compound & space group & theory & remark & ΔHf [eV atom⁻¹] & lab value \\
\hline
NiAuSn2 & P-3m1 & RPA@r2SCAN & - & -0.22 & - \\
Ta4GeSn3 & Cmmm & DFT-HSE06 & - & 0.19 & - \\
B3PAsSb & P3m1 & N12 & - & 0.04 & - \\
Hf3TiRh4Sb4 & P-43m & DFT-r2SCAN & - & -1.02 & - \\
SrCdOSe & P6_3mc & MS1 & - & -1.72 & - \\
Al2SnSe & I-42d & PET-OMAD-S (machine-learned potential) & - & -0.20 & - \\
BaPbW2O6 & Fm-3m & MS0 & - & -1.94 & - \\
Ba2InO3Cl & P4/nmm & BEEF-vdW & - & -2.42 & - \\
Ta4NiPd5 & Cmmm & PET-OMat-S (machine-learned potential) & - & -0.30 & - \\
Mg3Cd & Pm-3m & MS-B86bl & - & -0.08 & Mg3Cd (P63/mmc): formation enthalpy = -22.6 kJ/mol (298 K) \\
Mo3S2Se4 & P-3m1 & LAK & doubtful: it includes the strain energy of another functional's geometry & -0.47 & - \\
LiICl2 & P6_3/mmc & DFT-PBEsol & - & -1.05 & - \\
V3NbC2N2 & Pmm2 & PET-OMat-S (machine-learned potential) & - & -0.66 & - \\
Mn2FeOsSi8 & I4/mmm & LAK & doubtful: it includes the strain energy of another functional's geometry & 0.04 & - \\
Ag2CdSiS3Te & Cm & PET-MAD-S 1.6 (machine-learned potential) & - & -0.48 & - \\
SrAuGe3 & I4mm & optB88-vdW & - & -0.41 & - \\
SnSi6C7 & R3m & DFT-r2SCAN & - & -0.11 & - \\
Cs2AuBr & R3m & PET-MAD-S 1.6 (machine-learned potential) & - & -1.19 & - \\
CuNiSb & F-43m & DFT-r2SCAN & - & -0.09 & - \\
Ba2IBr3 & P-4m2 & PBEsol+D3 & - & -2.39 & - \\
Nb2Zn & I4/mmm & DFT-PBEsol & - & 0.03 & - \\
Mg3Zn2HgS6 & P3m1 & vdW-DF & doubtful: it includes the strain energy of another functional's geometry & -1.20 & - \\
Mn3MoCo4 & I4/mmm & MACE-MPA-0 (machine-learned potential) & - & 0.02 & - \\
Zr3Ir6Fe2Co & C2/m & PET-OMat-S (machine-learned potential) & - & -0.52 & - \\